DFT results

Within r2SCAN+rVV10, an N atom (in H3N2; bonded to H and N, and to 2 W of the surface) of the adsorbed product of the step N2H4 → NHNH2* + H* (N2H4 dissociates at a bond to H) on bare W(110) (coverage 0.88 per nm²) (remark: the product may have lower forms) is found to have a bond length N-H of 1.02 Å, a bond length N-N of 1.46 Å, a shortest bond length N-W (to the surface) of 2.13 Å, a longest bond length N-W (to the surface) of 2.22 Å and a height above the adsorbate-free surface's top heavy atom of 1.7 Å.

An In atom (bonded to 6 O; 3.69 Å from the defect) at an O vacancy holding one H (charge +1; as H on metal; the missing O was bonded to 3 In; nearest metals In at 2.1 Å, In at 2.2 Å, In at 2.3 Å, In at 3.1 Å and In at 3.2 Å) in a-In2O3 was studied in HSE06 on r2SCAN geometries (remark: such values missed their lab check, which had only other elements; a learned potential made the glass), where its quadrupole coupling C_Q of ¹¹⁵In equals -161 MHz.

The (Vac_{Al}–Ge_{Al}) defect complex in wurtzite aluminium nitride (0 charge state, S = 1, near-C1 symmetry) was studied in PBEsol on HSE06 geometries, where its net spin on all the Al atoms equals 0.04 electrons, its net spin on all the Ge atoms equals 0.00 electrons and its net spin on all the N atoms equals 1.95 electrons.

Within DFT-PBEsol, interstitial Hf in cubic BAs [F-43m] (in the lowest form on its migration path) (remark: not checked against measurements) is found to have a relaxation volume (charge +2, Fermi level at the valence band top) of 26.6 Å³ and a relaxation volume (charge +2, Fermi level at the conduction band bottom) of 24.4 Å³.